- Ti2Co3NiAl6 (I4mm), at 3 GPa: PET-OMAD-S (machine-learned potential) minimum optical phonon frequency ω_min at the Γ point (imaginary modes negative) 153.8 1/cm
- Mg6SeTe5 (R3): HSE06 minimum optical phonon frequency ω_min at the Γ point (imaginary modes negative) 43.60 1/cm
- sulfur dioxide (SO2) (Fdd2): SOGGA minimum optical phonon frequency ω_min at the Γ point (imaginary modes negative) 50.15 1/cm
- WNb2Mo3 (Cmmm): PBEsol minimum optical phonon frequency ω_min at the Γ point (imaginary modes negative) 65.92 1/cm, electron-phonon interaction constant lambda 0.281, electron mean free path λ (300 K) 15.71 nm